Simulation summary

Within r²SCAN, V$_{\mathrm{Se}}$ (q = 0) in a sheet of InSbSeTe$_2$ (35-atom simulation cell) is found to have a calculated maximum bandgap in the neighbourhood of the Fermi energy of 0.617 eV and a calculated electronic gap between occupied and empty levels of 0.617 eV.